Simulation summary

| Formula | Case | Functional | Remark | In 3d core-level binding energy shift relative to the In average in the defect-free film [eV] |
|---|---|---|---|---|
| amorphous In-Ga-O with In:Ga = 1:1 | In atom (neighbours O at 2.05, 2.06, 2.08 and 2.09 Å; nearest metal In at 3.29 Å; 2.22 Å from the defect) at an O vacancy (charge +2; the missing O was bonded to 3 In and 1 Ga; nearest metals In at 2.2 Å, Ga at 2.3 Å, In at 2.5 Å, In at 2.6 Å and Ga at 3.8 Å) | HSE06 ΔSCF on r²SCAN geometries | not checked against measurements; a learned potential made the glass; without the cell's charged background, about 0.2 eV higher per unit of positive charge | 0.96 |